Simulation summary

r2SCAN predicts that YScPtAu (space group P4mm) has an energy of formation of -1.1 eV per atom.

r²SCAN+rVV10 gives CuI₂Cl (space group P2₁/m) an energy of formation of -0.3 eV per atom.

r2SCAN predicts that Mo₆AlSi (space group Pm-3) has an energy of formation of -0.3 eV per atom.

r²SCAN+U+rVV10 predicts that K₃Ti₂Br₉ (space group P2₁) has an energy of formation of -1.7 eV per atom.

r²SCAN+rVV10 predicts that C₁₇H₁₃N₃O (space group P-1) has an energy of formation of 0.0 eV per atom.

r2SCAN predicts that NaRuF₆ (space group R-3) has an energy of formation of -2.3 eV per atom.

r2SCAN predicts that NaGaO₂ (space group Pbca) has an energy of formation of -2.1 eV per atom.

r2SCAN predicts that Yb2Fe17 (space group P63/mmc) has an energy of formation of 0.1 eV per atom.

r2SCAN predicts that LaNiN₃ (space group Cmmm) has an energy of formation of -0.6 eV per atom.

r2SCAN predicts that CeMg₂P₂ (space group P-3m1) has an energy of formation of -1.1 eV per atom.

r²SCAN+rVV10 gives EuI₃ (space group Cmcm) an energy of formation of -1.4 eV per atom.

r2SCAN predicts that Ca₃Mg₂In (space group Cmmm) has an energy of formation of -0.3 eV per atom.

r2SCAN gives Sr₂CuGe₂ (space group C2/m) an energy of formation of -0.5 eV per atom.

r²SCAN+rVV10 predicts that FrKNaBi (space group P-3m1) has an energy of formation of -0.5 eV per atom.

r2SCAN predicts that NbCoGa5 (space group P4/mmm) has an energy of formation of -0.2 eV per atom.

r2SCAN gives Ba₄AgIn₂ (space group I4/mmm) an energy of formation of -0.4 eV per atom.